Computed values

Crystal, Symmetry, Method, Result, measured
Be3 Nb1 Ni2, R3m, r2SCAN, theoretical density 6.39 g/cm^3; formation energy with respect to competing phases 115 meV per atom; atomisation energy per atom 4.82 eV per atom; N(E_F) 0.42 per eV per atom, -
antifluorite Li2S, Fm-3m, r²SCAN+rVV10, theoretical density 1.67 g/cm^3; formation energy with respect to competing phases -793 meV per atom; atomisation energy per atom 3.62 eV per atom, "density = 1.66 g/cm³, cohesive energy = 3.59 eV per atom (heats of formation)"
F12 Pd1 Sb2, R-3, r²SCAN+rVV10, theoretical density 4.80 g/cm^3; formation energy with respect to competing phases -49 meV per atom; atomisation energy per atom 3.66 eV per atom, -
Gd2 O5 Rb3, P2/m, r2SCAN, volume per atom 18.4 Å^3/atom, -
Li7O2N, R3m, HSE06, calculated energy band gap 4.18 eV, -
La1 Na1 Nb4 O12, I4/mmm, r2SCAN, magnetization M 0.00 μB per atom, -
rock-salt SrSe, -, r²SCAN+rVV10, magnetization M 0.00 μB per atom, -
Cs1 F3 Mn1, P6_3/mmc, r²SCAN+U, volume per atom 19.2 Å^3/atom, -
Gd4BiO4Br, P42/mmc, r²SCAN+rVV10, largest local moment 6.84 μ_B; net magnetization 0.00 T; Fermi-level spin polarization magnitude 0.0 %; energetic preference for ferromagnetism over the lowest-lying alternative ordering -5.9 meV per magnetic atom, -
In1 Ni2 Sb1 Ti2, P-4m2, PBE, theoretical density 7.09 g/cm^3; formation energy with respect to competing phases -50 meV per atom; atomisation energy per atom 4.65 eV per atom, -
F12 K4 Ni3, I4_1/amd, r²SCAN+U, theoretical density 3.61 g/cm^3; formation energy with respect to competing phases 10 meV per atom, -
As2 Co2 K1, I4/mmm, r²SCAN+rVV10, formation energy -0.37 eV per atom, -
B1 Re1 V1, Cmcm, r2SCAN, volume per atom 10.9 Å^3/atom, -
Ni4 Sb1 Zr1, F-43m, r2SCAN, shear modulus μ 59 GPa; elastic modulus 160 GPa, -
La5 Ni1 Pb2, I4/mcm, r2SCAN, largest local moment 0.35 μ_B; net magnetization 0.03 T; Fermi-level spin polarization magnitude 65 %; energetic preference for ferromagnetism over the lowest-lying alternative ordering 74 meV per magnetic atom, -
beta-Ta2N, -, r2SCAN, shear modulus μ 163 GPa; elastic modulus 414 GPa, "Ta2N (P63/mmc): Young's modulus = 350 GPa (as-sputtered, less dense than annealed film, on sapphire, nanoindentation)"